Calculated properties

With rev-vdW-DF2, we obtain for CH2C(O)CHCO adsorbed on Ru(10-11) a net Bader charge on the adsorbate of -1.29 e, a work function change on adsorption (one adsorbate per 0.93 nm²) of -0.48 eV and a highest harmonic wavenumber of the adsorbate of 3084 cm-1.